DFT results

According to r2SCAN meta-GGA, Cd2ZnTe2Se (Imm2, No. 44) has a compression modulus of 46 GPa.
According to r2SCAN meta-GGA, Sc5O7 (C2/m) has an elongation of the crystal's equilibrium form of 1.04, a flatness of the crystal's equilibrium form of 1.091, an area fraction of the dominant facet family in the Wulff shape of 34 %, a mean specific surface energy of the Wulff polyhedron of 1.34 J m-2, a formation energy of a 5-nanometer particle of -3.572 eV/atom and a sphericity of the equilibrium crystal shape of 0.91.
At the r2SCAN meta-GGA level, Y6MgFe2 (Immm, No. 71) shows a shear modulus of 22 GPa and a Young modulus of 58 GPa.
According to r2SCAN meta-GGA, a neutral Ag vacancy (V_Ag) in Ag3SbS4 (Pmn21, No. 31) (Ag-rich) has an E_f of 0.90 eV.